Simulation summary

r2SCAN gives InGaAl2P4 (space group Amm2) a bulk modulus B_0 of 84 GPa.
MACE-MPA-0 (machine-learned potential) gives Hg3ZnSTe3 (space group R3m) a bulk modulus B_0 of 39 GPa.
PET-MAD-S 1.6 (machine-learned potential) gives Ti3NbCN3 (space group R3m) a bulk modulus B_0 of 255 GPa.
PET-OMAD-S+D3(BJ) (machine-learned potential) gives LiPbSb (space group P4/nmm) a bulk modulus B_0 of 44 GPa.